[MACE-MPA-0 (machine-learned potential)] InGa2BN4 [Cm, No. 8], at 20 GPa: cell volume per atom = 10.0 Å3/atom